{"compound": "cyclo[CH₂CH₂CH₂CH₂CH]* → cyclo[CH₂CH₂CH₂CHCH]* + H* on the Mo/Si-terminated tetragonal MoSi₂(110) surface", "method": "rev-vdW-DF2", "remark": "not checked against measurements", "reaction energy E_rxn, non-interacting separate adsorbates [eV]": -0.02}
{"compound": "a-HfAl₂O₅", "system": "reaction Al-O + HCl → Al-Cl + H-O of one molecule with one Al-O bond, at one 1.8 Å bond picked for a low transition state and for a low product, with the attacked Al bonded to 4 O, and the leaving O to 3 Al at angles of 120° and 131° to the bond", "method": "r2SCAN on r2SCAN+rVV10 geometries", "remark": "the same calculation in r2SCAN+rVV10 missed its lab check on reaction energies; a learned potential made the glass; other bonds change too; the search is unsure in glasses with a metal; the molecule falls apart with no barrier; includes a lasting rearrangement of the glass", "ΔE_rxn (vs. free molecule + empty glass, negative = favourable) [eV]": -0.05}
{"compound": "reaction Al(CH3CH(CH2)CH3)(iPr-amd)* → Al(CH3CH(CH2)CH3)* + iPr-amd* on Al-terminated NiAl(100)", "system": "iPr-amd: N,N'-diisopropylacetamidinate", "method": "rev-vdW-DF2", "remark": "this method puts whole depositions too far uphill", "reaction energy E_rxn, non-interacting separate adsorbates [eV]": -0.46}
{"compound": "surface reaction C₂H₆* → C₂H₅* + H* over η2-CuAl(001) (Al/Cu termination, b < c < a setting)", "method": "r2SCAN+rVV10//rev-vdW-DF2", "remark": "not checked against measurements", "reaction energy E_rxn, non-interacting separate adsorbates [eV]": 0.01}
{"compound": "hydroxylated α-quartz SiO₂(101̄0) with 7.6 vicinal silanols nm⁻²", "system": "etch step (*O)SiF3 + HF(g) + NH3(g) → *OH + NH3(g) + SiF4(g) (HF breaking the last Si-O back bond, with NH3 as the proton's relay; once the site has reacted with 2 HF), 1.31 nm² cell", "method": "RPBE//r2SCAN+rVV10", "remark": "not checked against measurements", "reaction energy ΔE_r (free reactants → free products) [eV]": -0.67, "energy of the separated products relative to the separated reactants for the best site found [eV]": -0.84, "reaction energy from separated reactants to adsorbed products [eV]": -0.82}
{"compound": "a-Hf₂Si₂O₅N₂", "system": "reaction Hf-O + HCl → Hf-Cl + H-O of one molecule with one Hf-O bond, at one 2.24 Å bond picked for a low transition state, with the attacked Hf bonded to 3 O and 2 N, and the leaving O to 1 Si and 2 Hf at angles of 110° and 112° to the bond", "method": "r2SCAN+rVV10", "remark": "this method missed its lab check on reaction energies; a learned potential made the glass; other bonds change too; the search is unsure in glasses with a metal; the molecule falls apart with no barrier; the attacked bond doesn't fully break; includes a lasting rearrangement of the glass", "ΔE_rxn (vs. free molecule + empty glass, negative = favourable) [eV]": -0.65}
{"compound": "transfer of CO from Ir(acac)(CO)₂* to the surface, forming Ir(acac)(CO)* and CO*, on Ir(100)", "system": "acac: acetylacetonate", "method": "optB88-vdW//rev-vdW-DF2", "remark": "this method puts whole depositions too far uphill", "reaction energy E_rxn, non-interacting separate adsorbates [eV]": -0.69}
{"compound": "elementary step cyclo[CH₂CH₂CH₂CH₂CH₂CH]* → cyclo[CH₂CH₂CH₂CH₂CHCH]* + H* on C54-type TiSi₂(131) with mixed Si/Ti termination (lattice setting a < b < c)", "method": "RPBE//rev-vdW-DF2", "remark": "not checked against measurements", "reaction energy E_rxn, non-interacting separate adsorbates [eV]": 0.55}
{"compound": "titanium–ligand bond scission Ti(CH₃C(CH₃)O)* → Ti* + CH₃C(CH₃)O* on Si/Ti-terminated Ti₅Si₃(0001)", "method": "RPBE//rev-vdW-DF2", "remark": "this method puts whole depositions too far uphill; the program warned about an electronic state", "reaction energy E_rxn, non-interacting separate adsorbates [eV]": -0.08}
{"compound": "reaction SiH2SiH2* → 2 SiH2* on Sc/Si-terminated ScSi(010) (axes c < a < b)", "method": "RPBE//rev-vdW-DF2", "remark": "not checked against measurements", "reaction energy E_rxn, non-interacting separate adsorbates [eV]": 0.22}
{"compound": "bare Ge(001)-2×1 surface", "system": "reaction BH3(g) → BH2* + H* (dissociative adsorption; BH2 goes to the Ge atom and H to the Sn atom) at neighbouring atoms of two dimers in one row (bare Ge and bare Sn), 2.56 nm² cell", "method": "rev-vdW-DF2//r2SCAN+rVV10", "remark": "not checked against measurements", "energy of the product relative to the separated reactants [eV]": -0.60}
{"compound": "the reaction OH* → H* + O* on Al-terminated D023-ZrAl3(110)", "method": "RPBE//rev-vdW-DF2", "remark": "not checked against measurements", "reaction energy E_rxn, non-interacting separate adsorbates [eV]": -0.28}
{"compound": "CNC(CH₃)NC* + O* -> CNC(CH₂)NC* + OH* on Ni (111)", "method": "optB88-vdW//rev-vdW-DF2", "remark": "not checked against measurements", "reaction energy E_rxn, non-interacting separate adsorbates [eV]": 0.84}
{"compound": "elementary step SiH₂Cl₂* → SiHCl₂* + H* on Mo₃Si(110) (Si termination) with N(CH₃)₂ pre-adsorbed at 3.7 per nm²", "system": "1.35 nm² cell", "method": "RPBE//rev-vdW-DF2", "remark": "not checked against measurements; the layer rearranges into a higher form than its reference, and a lower one may exist; the search may have missed a lower arrangement of the layer", "reaction energy E_rxn, non-interacting separate adsorbates [eV]": 0.58}
{"compound": "a-La₂Si₂O₇", "system": "reaction La-O + NH3 → La-NH2 + H-O of one molecule with one La-O bond, at one 2.16 Å bond picked for a low transition state and for a low product, with the attacked La bonded to 6 O, and the leaving O to 3 La at angles of 127° and 138° to the bond", "method": "r2SCAN on r2SCAN+rVV10 geometries", "remark": "the same calculation in r2SCAN+rVV10 missed its lab check on reaction energies; a learned potential made the glass; other bonds change too; the search is unsure in glasses with a metal; the attacked bond doesn't fully break", "ΔE_rxn (vs. free molecule + empty glass, negative = favourable) [eV]": -0.06}
{"compound": "a-TeO₂", "system": "reaction Te-O + H2O → Te-OH + H-O of one molecule with one Te-O bond, at one 2.02 Å bond picked as typical, with the attacked Te bonded to 4 O, and the leaving O to 2 Te at an angle of 119° to the bond", "method": "r2SCAN+rVV10", "remark": "this method missed its lab check on reaction energies; a learned potential made the glass; the attacked bond doesn't fully break", "ΔE_rxn (vs. free molecule + empty glass, negative = favourable) [eV]": 0.37}
{"compound": "H-transfer step from adsorbed CH₂CHCH₂ to the Pt(111) surface, CH₂CHCH₂* → CH₂CHCH* + H*", "method": "rev-vdW-DF2", "remark": "not checked against measurements", "reaction energy E_rxn, non-interacting separate adsorbates [eV]": 0.13}
{"compound": "Si(111) with a monolayer of H (one on each outermost Si atom)", "system": "etch step (*Si)GeH2Cl + H(g) → *Si• + GeH3Cl(g) (H• breaking the last Ge-Si back bond, from the Ge side), 1.15 nm² cell", "method": "HSE06-D3(BJ)//r2SCAN+rVV10 with a ωB97M-V cluster correction", "remark": "not checked against measurements", "reaction energy ΔE_r (free reactants → free products) [eV]": -0.66, "reaction energy from separated reactants to adsorbed products [eV]": -0.95, "E_des of the gaseous product [eV]": 0.29}
{"compound": "bond scission in adsorbed CH₃CH(CH₃)NH yielding CH₃CH(CH₃)N* + H* on the Ni/Si termination of NiSi(010) (Miller indices for b < a < c)", "method": "r2SCAN+rVV10//rev-vdW-DF2", "remark": "not checked against measurements", "reaction energy E_rxn, non-interacting separate adsorbates [eV]": -0.34}
{"compound": "reaction Al(CH₃CH(CH₂)CH₃)2(CH₂CHCH₂)* → Al(CH₃CH(CH₂)CH₃)(CH₂CHCH₂)* + CH₃CH(CH₂)CH₃* on Al-terminated Ni₂Al₃(101̄1)", "method": "r2SCAN+rVV10//rev-vdW-DF2", "remark": "this method puts whole depositions too far uphill", "reaction energy E_rxn, non-interacting separate adsorbates [eV]": -0.57}
{"compound": "Ge(111) with a monolayer of H (one on each outermost Ge atom)", "system": "etch step (*Ge)GeH3 → *GeH + GeH2(g) (GeH2 leaving), 1.25 nm² cell", "method": "rev-vdW-DF2//r2SCAN+rVV10", "remark": "r2SCAN+rVV10 missed its lab check on desorption", "net energy change of the reaction ending in isolated products [eV]": 2.20}
{"compound": "the reaction CCHCHCCHC* → CCHCHC* + CHC* on Al/Ru-terminated RuAl(110)", "method": "rev-vdW-DF2", "remark": "not checked against measurements", "reaction energy E_rxn, non-interacting separate adsorbates [eV]": -0.06}
{"compound": "a-Y₂O₃", "system": "reaction Y-O + HBr → Y-Br + H-O of one molecule with one Y-O bond, at one 2.2 Å bond picked as typical, with the attacked Y bonded to 6 O, and the leaving O to 4 Y at angles of 104°, 106° and 134° to the bond", "method": "r2SCAN on r2SCAN+rVV10 geometries", "remark": "the same calculation in r2SCAN+rVV10 missed its lab check on reaction energies; a learned potential made the glass; other bonds change too; the search is unsure in glasses with a metal; the molecule falls apart with no barrier; the attacked bond doesn't fully break", "ΔE_rxn (vs. free molecule + empty glass, negative = favourable) [eV]": 0.45}
{"compound": "bare tetragonal W2N(001), of the β-Mo2N type", "system": "etch step *NH + HCl(g) → Cl (on 2 W) + *NH-H (HCl splitting its H-Cl bond; once the site has reacted with 1 HCl), 1.46 nm² cell", "method": "RPBE//r2SCAN+rVV10", "remark": "not checked against measurements; its electronic state is in doubt; the product is barely a minimum; the reference surface relaxed to a lower form; the surface is metastable, as it has a lower form", "E(product) − E(separated reactants) [eV]": -0.29}